First-principles data

PBE run on Si2N2O (disilicon dinitride oxide) in Imm2, No. 44 finished: lattice constant a = 2.915 Å, lattice constant b = 8.892 Å, lattice constant c = 4.739 Å, density = 2.709 g/cm³, mean distance to the nearest neighbour = 1.677 Å, mean distance from Si to its 4 nearest neighbours = 1.714 Å; vs experimental value: Si2N2O (Cmc21): density 2.8 g/cm³ (theoretical (fully dense) density)
PBE run on BaPt5 in P6/mmm, No. 191, (0001) biaxial strain, ε_∥ = -1.5% finished: lattice constant a = 5.520 Å, lattice constant c = 4.406 Å; vs experimental value: unstrained BaPt5 (CaCu5 type, P6/mmm): a = 5.505, c = 4.337 Å (X-ray powder diffraction)
PBEsol run on Ge2SiN4 in Fd-3m, No. 227, In substitutional on Si (In_Si), 1 of 8 replaced finished: lattice constant a = 8.140 Å, mean distance from the doped site to its 4 nearest neighbours = 2.067 Å, change in volume per atom = 2.547 %
PBEsol run on K2TaNbO6 in Pm, No. 6, Hf substitutional on Nb (Hf_Nb), 1 of 4 replaced finished: lattice constant a = 4.002 Å, lattice constant b = 8.010 Å, lattice constant c = 4.016 Å, mean distance from the doped site to its 6 nearest neighbours = 2.067 Å, change in volume per atom = 1.174 %
rev-vdW-DF2 run on GeSb2Se4 in R3m, No. 160 finished: lattice constant a = 4.023 Å, lattice constant c = 38.92 Å
PBEsol run on C40 tantalum disilicide in P6_222, No. 180 finished: lattice constant a = 4.761 Å, lattice constant c = 6.550 Å, density = 9.187 g/cm³, mean distance to the nearest neighbour = 2.564 Å, shortest distance between two atoms = 2.548 Å; vs experimental value: a = 4.78, c = 6.564 Å (hexagonal), density 9.14 g/cm³ (given as specific gravity)
PBEsol run on GeSi2 in P-3m1, No. 164, C substitutional on Ge (C_Ge), 1 of 8 replaced finished: lattice constant a = 3.842 Å, lattice constant c = 9.350 Å, mean distance from the doped site to its 4 nearest neighbours = 2.057 Å, change in volume per atom = -5.116 %
PBEsol run on WRe3B8 in Cm, No. 8 finished: lattice constant a = 5.794 Å, lattice constant b = 15.07 Å, lattice constant c = 2.894 Å
PBE run on alpha-sodium aluminate, ε_biaxial = +1.2%, strain plane (0001) in the ordered-cell basis finished: lattice constant a = 2.935 Å, lattice constant c = 16.07 Å; vs experimental value: NaAlO2 (α-NaFeO2 type, R-3m): a = 2.868, c = 15.88 Å (high-pressure form, synthesised at 110 kbar and 900 C)
PBEsol run on Si4CGe3 in Amm2, No. 38, P substitutional on C (P_C), 1 of 4 replaced finished: lattice constant a = 3.775 Å, lattice constant b = 7.577 Å, lattice constant c = 10.64 Å, mean distance from the doped site to its 4 nearest neighbours = 2.475 Å, change in volume per atom = 3.190 %
PBE run on PdSe2 (palladium diselenide) in Pa-3, No. 205, P substitutional on Se (P_Se), 1 of 16 replaced finished: lattice constant a = 6.239 Å, mean distance from the doped site to its 4 nearest neighbours = 2.419 Å, change in volume per atom = -1.368 %
PBE run on NbW in P2_1/m, No. 11 finished: lattice constant a = 2.800 Å, lattice constant b = 4.558 Å, lattice constant c = 5.377 Å, density = 13.60 g/cm³, mean distance to the nearest neighbour = 2.777 Å, β of the conventional cell = 99.91 °
PBEsol run on Hf2CO in R-3m, No. 166 finished: lattice constant a = 3.229 Å, lattice constant c = 15.92 Å, density = 13.35 g/cm³, mean distance to the nearest neighbour = 2.258 Å, shortest distance between two atoms = 2.226 Å
PBE run on SnPbGe2 in P-4m2, No. 115 finished: lattice constant a = 4.478 Å, lattice constant c = 6.341 Å
PBEsol run on MgCdZnS3 in P3m1, No. 156 finished: lattice constant a = 3.960 Å, lattice constant c = 9.789 Å
PBE run on MgHgSe2 in R3m, No. 160, As substitutional on Se (As_Se) (next to 1 Hg and 3 Mg), As doping level: 12.5% finished: lattice constant a = 4.342 Å, lattice constant c = 21.08 Å, mean distance from the doped site to its 4 nearest neighbours = 2.599 Å, change in volume per atom = -0.379 %
PBEsol run on Ga5P2As2Sb in Cm finished: lattice constant a = 6.934 Å, lattice constant b = 4.003 Å, lattice constant c = 16.54 Å
LDA run on HfTi2Fe in P4/mmm finished: lattice constant a = 2.956 Å, lattice constant c = 6.865 Å, density = 9.140 g/cm³, mean distance to the nearest neighbour = 2.618 Å, shortest distance between two atoms = 2.522 Å
r²SCAN run on rock salt titanium carbide, B substitutional on C (B_C), 1 of 16 replaced finished: lattice constant a = 4.344 Å, mean distance from the doped site to its 6 nearest neighbours = 2.210 Å, change in volume per atom = 0.752 %
r²SCAN run on CuAgGa2Se4 in I-4, No. 82, Pd substitutional on Cu (Pd_Cu), 1 of 4 replaced finished: lattice constant a = 5.854 Å, lattice constant c = 10.99 Å, mean distance from the doped site to its 4 nearest neighbours = 2.511 Å, change in volume per atom = 0.891 %
PBEsol run on Ga2PSb in R3m, No. 160, Si substitutional on Ga (Si_Ga) (next to 1 P and 3 Sb), 1 of 16 replaced finished: lattice constant a = 4.099 Å, lattice constant c = 40.10 Å, mean distance from the doped site to its 4 nearest neighbours = 2.499 Å, change in volume per atom = 0.439 %
PBEsol run on RuCoAl2 in Fm-3m, No. 225, Cd substitutional on Al (Cd_Al), 1 of 16 replaced finished: lattice constant a = 5.847 Å, mean distance from the doped site to its 8 nearest neighbours = 2.589 Å, change in volume per atom = 1.708 %
PBEsol run on Pd2GeSi in Pmn2_1, No. 31, Sb substitutional on Ge (Sb_Ge), ε_biaxial = -3%, strain plane (010) in the ordered-cell basis, Sb doping level 25% finished: lattice constant a = 3.330 Å, lattice constant b = 6.139 Å, lattice constant c = 5.986 Å, mean distance from the doped site to its 8 nearest neighbours = 2.769 Å, change in volume per atom = 3.213 %
PBEsol run on Zn2SSe in R3m, Li substituting for Zn (next to 3 S and 1 Se), 1 in 14 finished: lattice constant a = 3.875 Å, lattice constant c = 19.18 Å, mean distance from the doped site to its 4 nearest neighbours = 2.418 Å, change in volume per atom = -0.072 %